Computed values

the aqueous half-reaction [Cu(CH3S)(H2O)4]⁺ + e⁻ ⇌ [Cu(CH3S)(H2O)2] + 2 H2O (ligand, in any protonation state: methanethiolate) was studied in ωB97M-V/C-PCM//B3LYP-D4 with no outer waters and a literature proton hydration energy (remark: the same calculation in ωB97M-V/SMD missed its lab check), where its E° vs SHE equals 0.85 V. the first intermediate in the aqueous cleavage of the Si-Si bond of SiH-Si at a corner of a ten-atom cage cut from silicon and capped with H, as on a (111) face (a cluster model of silicon) by F⁻ (3 further explicit waters, etchant at 1 mol/L, associative path; at this point: adduct) was studied in B3LYP-D4/C-PCM, where its silicon–silicon separation along the bond to the leaving group equals 2.436 Å, its internuclear separation R(Si–F) of the new bond equals 2.111 Å and its angle of the new bond relative to the bond to the leaving group equals 174 °. Within r2SCAN-D4//ωB97X-D3(BJ), the gas-phase reaction e + SiH3F → SiH3 + F⁺ + 2e (remark: not checked against measurements) is found to have a reaction threshold energy from thermochemistry at 0 K of 23.77 eV. Within LAK on r2SCAN geometries, an In atom (bonded to 5 O; 3.45 Å from the defect) at interstitial H (charge +1; as a hydroxyl; nearest metals Zn at 2.5 Å, Zn at 2.5 Å, Zn at 2.6 Å, Zn at 2.7 Å and Ga at 3.2 Å) in amorphous multicomponent oxide with In, Ga and Zn cations in a mole ratio of 1:1:4 (remark: such values missed their lab check, which had only other elements; a learned potential made the glass) is found to have a C_Q(¹¹⁵In) of -249 MHz. tetragonal (P42/nmc) HfO2 with Sn on 3.12% of the cation sites and uncompensated vacancies on 1.56% of the O sites (stress-free, one quasi-random Hf31SnO63 cell) was studied in r2SCAN+rVV10 (remark: this method missed its lab check), where its energy referenced to the polar Pca21 structure equals 63.3 meV per formula unit. Ag on In's site in zinc-blende InP (F-43m) (charge -2) was studied in DFT-r2SCAN, where its nearest-neighbor Ag–P distance (4 P atoms) equals 2.48 Å and its harmonic silver–phosphorus stretch constant for the 4 closest phosphorus atoms equals 3.3 eV/Å². interstitial H in amorphous Ga-Zn oxide (Ga:Zn = 2:1) (168-atom sample no. 3) was studied in DD-PBE0 + transition-state theory with r2SCAN prefactors (remark: a learned potential made the glass; the activation energy is too high, to judge by measurements), where its log10 D (cm²/s) at 100 °C, q = +1 equals -19.6, its log10 D (cm²/s) at 200 °C, q = +1 equals -15.8, its log10 D (cm²/s) at 300 °C, q = +1 equals -13.4 and its log10 D (cm²/s) at 400 °C, q = +1 equals -11.7. the dissociation of SiBrCl* into SiCl* and Br* on the Si-terminated HfSi(210) surface (lattice parameters b < c < a) was studied in RPBE//rev-vdW-DF2, where its ETS − EIS, with the adsorbed reactant as initial state equals 0.10 eV. The reaction Cl* + H* → HCl(g) (recombinative desorption) at neighbouring atoms of two dimers in one row (Si-Cl and Ge-H) on otherwise clean Si0.5Ge0.5(001)-2×1 with its in-plane lattice constant fixed to that of Si (strain −2.0%) (2.36 nm² simulation cell) was studied in transition-state theory on r2SCAN+rVV10 (remark: this method missed its lab check on barriers; one random arrangement of the alloy; the products lie above the transition state; the saddle may be that of another motion), where its log10 of k in 1/s for the activated step at a temperature of 400 °C equals -0.3, its log10 of k in 1/s for the activated step at a temperature of 600 °C equals 2.9, its log10 of k in 1/s for the activated step at a temperature of 800 °C equals 4.9 and its log10 of k in 1/s for the activated step at a temperature of 1000 °C equals 6.3. Within RPBE, Si at the (11-24)[1-100] symmetric tilt grain boundary in hcp Ru (one solute atom per 0.65 nm²) (remark: only its sign in r2SCAN was checked against measurements) is found to have a Rice-Wang strengthening energy per solute atom (positive = strengthening, negative = embrittling), solute left at its as-cleaved site of -0.66 eV. Within r2SCAN+rVV10, the reaction Si-O + H2 → Si-H + H-O of one molecule with one Si-O bond in amorphous SiOCN network in which 11% of the atoms are hydrogen (simulation cell Si40O40N18C10H14) (transition state for one representative 1.63 Å bond, attacked Si coordinated to 3 O and 1 C, leaving O coordinated to 2 Si at 160° to that bond) (remark: the glass is a bond-switching model) is found to have a wavenumber of the imaginary mode with the remaining glass immobilised of 226 cm⁻¹, a distance between the attacked Si and the leaving O of 1.94 Å, an interatomic distance from the attacked Si center to the attacking H of the reacting molecule of 1.62 Å, a distance d(H–H) between the molecule's attacking atom and the atom being transferred of 1.46 Å and a distance of the transferred hydrogen atom from the leaving oxygen atom of 1.01 Å. Within HSE06 on r2SCAN geometries, an In atom (bonded to 6 O; 3.67 Å from the defect) at an O vacancy (charge +2; the missing O was bonded to 1 In, 1 Ga and 2 Zn; nearest metals In at 2.4 Å, Zn at 2.4 Å, Ga at 2.6 Å, Zn at 3.0 Å and Zn at 3.2 Å) in a-InGaZnO4 (cooling rate 270 K/ps) (remark: such values missed their lab check, which had only other elements; a learned potential made the glass) is found to have a C_Q(¹¹⁵In) of 102 MHz. Within ωB97M-V//ωB97X-D3(BJ), the gas-phase dissociative electron attachment e⁻ + SnMe3(acac) → SnMe2(acac)⁻ (rearranged) + CH3 (acac: acetylacetonato) (remark: not checked against measurements) is found to have a reaction threshold energy from thermochemistry at 0 K of 0.63 eV. Within DFT-r2SCAN, Si_3≡Si• + H near the HfO2/Si(001) interface (0.6 Å below the upper HfO2/Si(001) interface (interface 1), in the Si) (remark: one site in one model; this method missed its lab check) is found to have a bond length Si-H (q = 0) of 1.480 Å, a silicon–hydrogen harmonic stretching wavenumber, charge state 0 of 2241 cm⁻¹, a Si-H stretching-mode wavenumber including anharmonicity, charge state 0 of 2176 cm⁻¹, a harmonic Si–²H stretching frequency, charge state 0 of 1613 cm⁻¹ and an anharmonic fundamental Si–²H stretch wavenumber, charge state 0 of 1579 cm⁻¹. gaseous Ga(GeH3)Cl2 (name: dichloro(germyl)gallium) was studied in ωB97M-V//ωB97X-D3(BJ), where its √⟨r²⟩ of the orbital emptied upon vertical ionization equals 2.3 Å. The reaction SiMe2Cl2 → SiMe2Cl* + Cl* (SiMe2Cl2 = dichlorodimethylsilane) on amorphous Al2O3 with 7.2 OH per nm² (1.11 nm² cell) was studied in HSE06-D3(BJ)//r2SCAN+rVV10 (remark: r2SCAN+rVV10 missed its lab check on barriers; a lower path may exist; one patch of a glass that a learned potential made; the slab has a lower form), where its reaction barrier from the adsorbed state equals 1.19 eV and its transition-state level, with the zero of energy at the separated reactants equals 0.20 eV. The reaction Ru(dmbd)(CO)3 → C9H9O3Ru* + H* (by C-H scission; Ru(dmbd)(CO)3 = tricarbonyl(2,3-dimethylbutadiene)ruthenium) on clean Pt(111) (1.07 nm² periodic slab model) was studied in rev-vdW-DF2//r2SCAN+rVV10 (remark: r2SCAN+rVV10 missed its lab check on barriers; its electronic state is in doubt), where its transition-state level, with the zero of energy at the separated reactants equals -1.88 eV. the polar Pca2₁ phase of Hf0.5Zr0.5O2 with 18.8 cat.% Gd and compensating vacancies on 4.69% of O sites (0 GPa, one Hf13Zr13Gd6O61 quasirandom supercell, spatially uniform +P to −P switching, tetragonal pathway) was studied in HSE06 on r2SCAN+rVV10 geometries (remark: not checked against measurements; the polar phase is strongly distorted; a more distorted form of the stress-free polar phase is lower; the tetragonal structure is distorted; the reversed state isn't stable), where its barrier to the t-phase equals 5.2 meV per formula unit. Within rev-vdW-DF2//r2SCAN+rVV10, an inhibitor layer of aniline (bound by aniline + F* → C6H6N* + HF) on amorphous SiO2 with 4.1 F per nm² (1.45 nm² cell) (remark: r2SCAN+rVV10 missed its lab check on layers' densities and losses; one patch of a glass that a learned potential made; the full layer is unfavourable at 200 °C and 100 Pa; the slab has a lower form; this layer may not form) is found to have a saturation density of molecules, until sites are exhausted or further molecules bind over 0.5 eV more weakly than the first of 3.4 molecules per nm². Within ωB97X-D3(BJ), gaseous MoF3⁺ (triplet, cation of: molybdenum trifluoride) is found to have a zero-point vibrational energy of 0.167 eV. Within optB88-vdW//rev-vdW-DF2, the reaction Ni(CH2CHCH2)(Cp)* + H* → Ni(CH2CHCH2)* + CpH* on Al/Ni-terminated NiAl(110) (remark: the same calculation in rev-vdW-DF2 missed its lab check; the path may rise further; only an estimate, as no saddle converged) is found to have an Ea relative to separately adsorbed reactants of 1.87 eV. Within PBEsol + Boltzmann transport with a constant relaxation time, cubic Pt2ZrIn (Fm-3m) (r2SCAN-relaxed structure) (remark: the same calculation in r2SCAN missed its lab check on Hall coefficients for a constant mean free path; the lattice has imaginary phonons at 295 K in one or more functionals) is found to have an initial slope dρ_H/dB of the ordinary Hall resistivity at 295 K (negative if electron-like) of 0.255 ×10⁻¹⁰ m³/C. Si substituting for Sb at the (110) antiphase boundary in cubic GaSb (F-43m) (charge state -1, relative to its bulk site) was studied in r2SCAN (VASP) (remark: not checked against measurements), where its E_seg (1.2 Å from the fault midplane, coordinated by 3 Ga + 1 Sb) equals -0.114 eV, its site energy ΔE for 4-fold Ga coordination, 3.2 Å from the central plane of the planar defect equals 0.025 eV and its site energy ΔE for 4-fold Ga coordination, 5.4 Å from the central plane of the planar defect equals -0.003 eV. Aniline adsorbed on bare TiN(100) (1.16 nm² cell) was studied in r2SCAN+rVV10, where its change in the surface-normal dipole moment per cell on adsorption, positive if its positive end is on the vacuum side equals 0.28 e Å, its work function change ΔΦ on adsorption equals -0.45 eV, its zero-point vibrational energy correction to E_ads equals 0.04 eV and its harmonic adsorption entropy at 250 °C and 1 bar equals -182 J/(mol K). Within PBEsol + non-self-consistent spin-orbit coupling on rescaled r2SCAN geometries, a free-standing 0.61 nm diameter [100] nanowire of NbP (I41md) (6 atoms per repeat, as Nb3P3, 300 K, current along the wire) (remark: not checked against measurements) is found to have a G_ball of 4.91 G₀, an area-specific ballistic conductance G_bal/A of 1.34 ×10¹⁵ S/m², a ballistic conductance per unit area relative to bulk of 23.1 and a conductivity ratio σ/σ_bulk assuming equal, constant relaxation times of 27.4. an isolated neutral Kr–Zr atom pair (spin-polarized (unrestricted), lowest state found) was studied in scalar-relativistic MP2 (remark: unlike r2SCAN's), where its number of spin-up minus spin-down electrons with the atoms 2.6 Å apart equals 2, its number of spin-up minus spin-down electrons with the atoms 2.8 Å apart equals 2 and its number of spin-up minus spin-down electrons with the atoms 3 Å apart equals 2. Within RPBE on r2SCAN+rVV10 geometries, a ferroelectric Pca2_1 ZrO2(111) film sandwiched between N-terminated MoN(0001) electrodes under short-circuit conditions (single-domain film of 6 cation layers, sharp interfaces, MoN (NiAs structure) strained to the film lattice, P relative to cubic fluorite) (remark: the same calculation in HSE06 missed its lab check; an electrode reconstructed; the film became distorted at an interface) is found to have a conduction-band offset from the electrode Fermi level (P away from the interface) of 2.57 eV, an electron Schottky barrier height with polarization pointing toward the interface of 2.31 eV, a hole Schottky barrier height with polarization pointing away from the interface of 1.38 eV and a hole Schottky barrier height with polarization pointing toward the interface of 1.64 eV. A Zr atom (bonded to 7 O at 2.08 to 2.34 Å; 2.6 Å from the defect's centre; 2.9 Å into the monoclinic ZrO2(010) from the electrode's outer plane) at interstitial H (2.0 Å into the monoclinic ZrO2(010) from the electrode's outer plane) in a stack of monoclinic ZrO2(010) between TiN(001) electrodes with 5.5 more O per nm² was studied in r2SCAN ΔSCF (remark: atoms' shifts narrowly missed their lab check; one small model of the interface; a final state screened by an electron from the metal, up to 1 eV under the poorly screened one; the oxide's binding energies are probably too high), where its Zr 3d binding energy relative to gas-phase ZrF4 (solid referenced to the Fermi level, gas to the vacuum level) equals -9.11 eV. Within r2SCAN+rVV10, Al/Ta co-substituted Pca2₁ HfO2 (Al on 12.5% of cation sites, Ta on 12.5% of cation sites) (stress-free, one Hf24Al4Ta4O64 SQS, homogeneous ferroelectric reversal, oxygen shifting across the cation planes via the Pbcm phase) is found to have a transition-state cell volume normalised by the number of cation sites of 31.40 Å³ and a calculated energy gap (at the transition state) of 3.9 eV. An O atom (bonded to 4 In at 2.09 to 2.28 Å) in amorphous In-Zn mixed oxide with a molar In-to-Zn ratio of 5:1 (defect-free quenched configuration #2) was studied in LAK on r2SCAN geometries (remark: such values missed their lab check; a learned potential made the glass; the sign means little, as η is near 1), where its ¹⁷O quadrupolar coupling constant C_Q equals -2.87 MHz. gaseous HfCl4(py)⁺ (doublet, cation of: tetrachloro(pyridine)hafnium) was studied in ωB97X-D3(BJ), where its shortest central atom–ligand distance d(Hf–Cl) equals 2.294 Å, its longest center-to-ligand Hf–Cl distance equals 2.468 Å, its Hf–N distance equals 2.244 Å, its minimum Cl-Hf-Cl angle equals 63 °, its largest ∠Cl–Hf–Cl equals 125 ° and its minimum Cl-Hf-N angle equals 84 °. An O atom (bonded to 3 In and 1 Ga; 2.85 Å from the defect) at an O vacancy (charge 0; the missing O was bonded to 2 In, 1 Ga and 1 Zn; nearest metals Zn at 1.5 Å, In at 1.9 Å, Ga at 2.5 Å, In at 2.6 Å and Zn at 3.1 Å) in amorphous multicomponent oxide with In, Ga and Zn cations in a mole ratio of 2:1:2 was studied in LAK on r2SCAN geometries (remark: such values missed their lab check; a learned potential made the glass), where its ¹⁷O quadrupolar coupling constant C_Q equals -1.57 MHz.